the aqueous NH4⁺ ion (singlet) was studied in B3LYP-D4/C-PCM with no outer waters, where its N–H bond length of the H with the most positive partial charge equals 1.029 Å and its ZPVE equals 127.9 kJ/mol.
Within B3LYP-D4/C-PCM, the first intermediate in the aqueous cleavage of the Zr-O bond of Zr(OH)3-OZr(OH)3 (a cluster model of ZrO2) by HO2⁻ (keeping its O-O bond) (3 further explicit waters, etchant at 1 mol/L, a path on which the metal first binds the new group; at this point: with the bond whole and a new group other than water on the metal) is found to have a Zr–O distance to the leaving group of 2.062 Å.
gaseous NiI2 (10 Pa in 100 Pa N2) was studied in unimolecular rate theory on ωB97M-V//PBE0-D3(BJ) (remark: this method missed its lab check on main-group rates; spin-orbit coupling is treated only roughly), where its log10 of an upper bound on the total one-step unimolecular decomposition rate in s⁻¹ at 100 °C equals -18.3, its log10 of an upper bound on the total one-step unimolecular decomposition rate in s⁻¹ at 200 °C equals -12.3, its log10 of an upper bound on the total one-step unimolecular decomposition rate in s⁻¹ at 300 °C equals -8.5, its log10 of an upper bound on the total one-step unimolecular decomposition rate in s⁻¹ at 400 °C equals -5.8 and its conservative (lower-bound) decomposition temperature, total one-step unimolecular rate of 0.01 s⁻¹ equals 630 °C.
Within r2SCAN+rVV10, the etch step (*O)2SiF(OH) + HCl(g) → (*O)SiClF(OH) + *OH (HCl breaking the Si-O back bond) on amorphous SiO2 surface with an OH density of 4.1 nm⁻² (four-coordinate silicon site, initial bond distances 1.59 Å to fluorine and 1.59, 1.61 and 1.63 Å to oxygen, 1.45 nm² cell) (remark: one patch of a glass that a learned potential made; one site of one small amorphous model; the reference surface relaxed to a lower form; the surface is metastable, as it has a lower form) is found to have a length of the newly formed Si-Cl bond in the product of 2.03 Å and a length of the newly formed O-H bond in the product of 0.96 Å.
Within transition-state theory on r2SCAN+rVV10, the reaction Hf(NMe2)4 → C8H23HfN4* + H* (by C-H scission; Hf(NMe2)4 = tetrakis(dimethylamido)hafnium) at a full inhibitor layer of aniline (bound by aniline → C6H6N* + ½ H2; 1.9 per nm²) on bare Ru(0001) (1.57 nm² cell, gas at 10 Pa) (remark: not checked against measurements; with estimated vibrations) is found to have an Arrhenius parameter E_a for the rate constant from the adsorbed state at 250 °C of 0.37 eV, a log10 of the pre-exponential factor for the reaction from the adsorbed state in s⁻¹ at 250 °C of 13.1, a log10 of the rate constant from the adsorbed state in s⁻¹ at 250 °C of 9.6, a log k_b (base 10, backward reaction, s⁻¹) at 250 °C of 9.2 and a log10 of the reaction probability at 250 °C of -2.1.
the post-reactive complex in the gas-phase abstraction reaction of WF6 with CH3 to give WF5 and CH3F (in the doublet electronic state) was studied in r2SCAN-D4//ωB97X-D3(BJ) (remark: not checked against measurements; strong spin-orbit coupling is left out), where its enthalpy at 298 K with respect to the infinitely separated reactants equals 25.0 kJ/mol.
Within DFT-r2SCAN, LaPd2Ga2 in P4/nmm (r2SCAN structure) (remark: a lower, magnetic state may exist) is found to have a v_F (Fermi-surface average) of 5.15 ×10⁵ m/s.
the electron-induced cleavage of a free MoH(CO)3 molecule into neutral MoH(CO)2, the CO⁺ fragment ion and 2 outgoing electrons was studied in CCSD(T)//ωB97X-D3(BJ) (remark: not checked against measurements), where its 0 K thermochemical threshold energy equals 15.39 eV.
Within DFT-r2SCAN, La-doped wurtzite Al0.75Sc0.25N with La on 16.7% of cation sites ((0001) film, -3% biaxial strain, Al28Sc12La8N48 SQS cell, homogeneous polarization switching via the h-BN-like structure) (remark: not checked against measurements) is found to have a ΔE_sw (switching barrier) of 388.8 meV per formula unit, an energy of the switched state relative to the initial state, with the dopant sites unchanged of -6.5 meV per formula unit and a ½ΔP on switching, c-axis component of 119.7 μC/cm2.
Within PBE0-D3(BJ)//ωB97X-D3(BJ), the gas-phase dissociative ionization e⁻ + Mo(PhEt)(CO)2 → Mo(CO)2⁺ + PhEt + 2 e⁻ (PhEt: ethylbenzene) (remark: not checked against measurements) is found to have a 0 K thermochemical threshold energy of 10.07 eV.
Within optB86b-vdW on r2SCAN geometries, vacancy-assisted Ag migration in zirconium nitride in Fm-3m, cubic (replacing zirconium, with a zirconium-site vacancy as its partner) (remark: the same calculation in r2SCAN missed its lab check) is found to have an extrinsic diffusion activation energy (fixed vacancy concentration) of 3.35 eV.
Within DFT-r2SCAN, an O atom (bonded to 3 In; 3.34 Å from the defect) at an O vacancy holding two H (charge +2; as one H on metal and a hydroxyl; the missing O was bonded to 2 In, 1 Ga and 1 Zn; nearest metals In at 2.0 Å, In at 2.2 Å, Ga at 2.2 Å, Zn at 2.9 Å and Ga at 3.4 Å) in amorphous indium gallium zinc oxide with an atomic ratio of In:Ga:Zn = 3:1:2 (remark: such values missed their lab check; a learned potential made the glass) is found to have a ¹⁷O QCC (C_Q) of 5.53 MHz and an asymmetry parameter η of the electric field gradient tensor of 0.37.
F-atom loss on electron ionization of gaseous PbF4 (products: PbF3⁺ + F + 2 e⁻) was studied in CCSD(T)//ωB97X-D3(BJ) (remark: not checked against measurements), where its 0 K thermochemical threshold energy equals 13.95 eV.
gaseous ClO3⁻ (singlet, anion of: chlorine trioxide) was studied in ωB97X-D3(BJ), where its harm. freq. (mode 1/6, ascending) equals 488 cm-1, its harm. freq. (mode 2/6, ascending) equals 488 cm-1, its harm. freq. (mode 3/6, ascending) equals 627 cm-1, its harm. freq. (mode 4/6, ascending) equals 1004 cm-1, its harm. freq. (mode 5/6, ascending) equals 1056 cm-1 and its harm. freq. (mode 6/6, ascending) equals 1056 cm-1.
the Al vacancy on Al-terminated θ-CuAl2(110) (as-cleaved surface cell kept, top atoms shifted to the lowest minimum found) was studied in DFT-r2SCAN (remark: not checked against measurements; the path runs obliquely to this direction), where its jump attempt frequency along [1-11] in Vineyard's harmonic transition state theory equals 5.4 THz and its magnitude of the imaginary frequency at the saddle point, along [1-11] equals 2.0 THz.
The reaction Si-CH3 + H2O → Si-OH + CH4 of one molecule with one Si-CH3 bond in hydrogenated amorphous silicon carbide (SiC:H) with 42% H (modelled as Si40C44H60) (at one 1.88 Å bond picked as typical, with the attacked Si bonded to 1 H and 3 C, and the leaving C to 3 H and 1 Si at angles of 109°, 111° and 115° to the bond) was studied in rev-vdW-DF2 on r2SCAN+rVV10 geometries (remark: not checked against measurements; the glass is a bond-switching model), where its reactant complex energy with respect to the isolated molecule and the empty glass equals 0.14 eV.
Interstitial H (charge +1; 5.4 Å into the amorphous SiO2 from the interface; nearest its centre are H at 0.0 Å, O at 1.0 Å and O at 2.1 Å) in a stack of SiO2 film on the Si(001) substrate in model 2 was studied in PBEsol on HSE06 geometries (remark: atoms' shifts narrowly missed their lab check; one small model of the interface), where its initial-state O 1s XPS shift produced by the defect at a single atomic site 1.0 Å from its center equals 3.64 eV, its initial-state O 1s XPS shift produced by the defect at a single atomic site 2.1 Å from its center equals 1.23 eV, its initial-state Si 2p XPS shift produced by the defect at a single atomic site 2.3 Å from its center equals 1.61 eV, its initial-state Si 2p XPS shift produced by the defect at a single atomic site 2.4 Å from its center equals 1.64 eV, its initial-state O 1s XPS shift produced by the defect at a single atomic site 2.7 Å from its center equals 1.23 eV and its defect-induced initial-state O 1s binding-energy shift for one atom 2.8 Å from the defect center (lower-valued of 2 site types at that distance) equals 0.79 eV.
An O atom (bonded to 4 Zn; 3.19 Å from the defect) at interstitial H (charge +1; as a hydroxyl; nearest metals Zn at 2.5 Å, Zn at 2.5 Å, Zn at 2.6 Å, Zn at 2.7 Å and Zn at 2.8 Å) in a-In-Zn-O (cation ratio In:Zn = 1:5) was studied in HSE06 on r2SCAN geometries (remark: such values missed their lab check; a learned potential made the glass; includes a lasting rearrangement of the glass), where its ¹⁷O QCC (C_Q) equals 3.40 MHz.
The reaction C2H5O* → C2H4 + O* + H* at a full inhibitor layer of ethanol (bound by EtOH + OH* → C2H5O* + H2O; 3.4 per nm²) on amorphous WO3 with 4.1 OH per nm² (a model of tungsten's native oxide) (1.46 nm² cell) was studied in optB88-vdW//r2SCAN+rVV10 (remark: r2SCAN+rVV10 missed its lab check on layers' densities and losses; may be too low, as electrons probably enter the slab's coarsely sampled conduction band; one patch of a glass that a learned potential made), where its reaction energy to the adsorbed products equals 0.67 eV, its ΔE_rxn to the separated products equals 1.06 eV and its product desorption energy equals 0.38 eV.
Within DFT-r2SCAN, an H atom (of a hydroxyl; nearest O at 0.986 and 1.69 Å; its O has In at 2.24 Å (which has 5 O), In at 2.29 Å (6 O), In at 2.31 Å (5 O)) at an O vacancy holding two H (charge +2; as one H on metal and a hydroxyl; the missing O was bonded to 1 In, 1 Ga and 1 Zn; nearest metals Ga at 1.8 Å, Zn at 2.1 Å, In at 2.1 Å, Ga at 3.0 Å and Zn at 3.6 Å) in amorphous indium gallium zinc oxide with an atomic ratio of In:Ga:Zn = 2:1:1 (remark: such values missed their lab check, which had only other elements; a learned potential made the glass; includes a lasting rearrangement of the glass) is found to have a ²H C_Q of 0.223 MHz and an asymmetry parameter η of the electric field gradient tensor of 0.06.
Within B2GP-PLYP-D3(BJ)//ωB97X-D3(BJ), the gas-phase dissociative ionization e⁻ + WCpH → WH⁺ + Cp + 2 e⁻ (remark: not checked against measurements) is found to have a 0 K thermochemical threshold energy of 12.36 eV.
GaRhLi2 in F-43m, cubic (monocrystalline with (110) top facet, current flow along [1-10], zero surface specularity) was studied in r2SCAN + a Boltzmann size-effect model (remark: not checked against measurements; its bulk resistivity comes from a calculation that missed its lab check), where its thin-film resistivity at 295 K and 5 nm thickness equals 13.4 micro-ohm cm, its thin-film resistivity at 295 K and 10 nm thickness equals 11.0 micro-ohm cm and its thin-film resistivity at 295 K and 20 nm thickness equals 9.54 micro-ohm cm.
the elementary step Nb(CH3O)5* + * → Nb(CH3O)4* + CH3O* on Si-terminated NbSi2(10-12) was studied in optB88-vdW//rev-vdW-DF2 (remark: the same calculation in rev-vdW-DF2 missed its lab check; the saddle has no imaginary mode on a rigid slab), where its activation barrier relative to the adsorbed reactant equals 0.11 eV and its transition-state energy relative to the gas-phase reactant equals -2.38 eV.
Within RPBE//rev-vdW-DF2, the reaction cyclo[CH2CH2CH2CH2CH2CH]* → cyclo[CH2CH2CH2CH2CHCH]* + H* on Mo(110) is found to have an activation barrier relative to the adsorbed reactant of 0.47 eV.
Within CCSD(T)//ωB97X-D3(BJ), the gas-phase dissociative ionization e⁻ + SbH2(tBu) → SbH2 + tBu⁺ + 2 e⁻ (remark: not checked against measurements) is found to have a 0 K thermochemical threshold energy of 8.89 eV.
the gas-phase reaction CrO2(NH2)2⁻ → CrO2(NH2) + NH2⁻ was studied in ωB97M-V//ωB97X-D3(BJ) (remark: not checked against measurements; unsure, as CCSD(T) disagrees; the double hybrid and the other functionals disagree), where its ΔE of dissociation at 0 K equals 4.17 eV.
Within DD-PBE0 on r2SCAN geometries, an extra Mo atom in amorphous Zr2Al2O7 (Fermi level at mid-gap) (remark: not checked against measurements; a learned potential made the glass) is found to have a most stable charge state of 3 e.
Within DFT-HSE06, Al(N) in wurtzite aluminum nitride in P63mc, hexagonal (charge +1, spin 3/2, about C3v symmetry, nucleus: Al with 4 N at 1.87 to 1.90 Å, 4.91 Å from the atom with the most spin, mean of 6 alike) (remark: the isotropic part lacks core polarization) is found to have a ²⁷Al isotropic hyperfine coupling constant of 4.00 MHz and a ²⁷Al anisotropic hyperfine constant b (A∥ = a + 2b) of 0.54 MHz.
Within PBE0-D3(BJ) on r2SCAN+rVV10 geometries, one Ar atom in amorphous Si2N2O (remark: not checked against measurements; a learned potential made the glass; in some cells counted from a lower form of the glass) is found to have a median E_a for diffusion (highest transition state on the easiest route through the glass vs. the most stable site, n = 5 cells) of 4.22 eV.
Within HSE06 on r2SCAN+rVV10 geometries, SrTiO3 perovskite ((110) film clamped to the lattice of SrVO3, space group Imm2) (remark: not checked against measurements) is found to have a calculated band-gap energy of 3.50 eV.
the gas-phase dissociation Rh(O2CH)3⁻ → Rh(O2CH)2 + O2CH⁻ was studied in ωB97M-V//ωB97X-D3(BJ) (remark: not checked against measurements), where its ΔE of dissociation at 0 K equals 2.02 eV.
The etch step (*Si)2(*SiCl)SnCl + HCl(g) → (*Si)2SnCl2 + *SiHCl (HCl breaking the Sn-Si dimer bond; Sn in place of the reacting Si atom) on Si(100)-2×1 with the dangling bond of every dimer atom saturated by one Cl (1.18 nm² surface cell) was studied in rev-vdW-DF2//r2SCAN+rVV10 (remark: r2SCAN+rVV10 missed its lab check on barriers), where its energy barrier from the adsorbed reactants to the transition state equals 1.50 eV, its transition state energy E_TS referenced to the free reactants equals 1.30 eV and its reverse barrier height equals 1.17 eV.